Simulation summary

## RhPdPbSb [P3m1]
isotropic Eliashberg theory in PBEsol results
T_c (isotropic Migdal–Eliashberg): 0.8 K

## BaPt₂O₄ [Pnma]
r2SCAN results
magnetization M: 0.0 Bohr magnetons per atom